| formula | space group | system | theory | d_min(Fe–Fe) [Å] |
|---|---|---|---|---|
| Pt4In7Fe | Fd-3m | two solute atoms far from each other | r²SCAN | 5.494 |
| In7FeSe8 | Pm | middle pair | r2SCAN+D3(BJ) | 4.031 |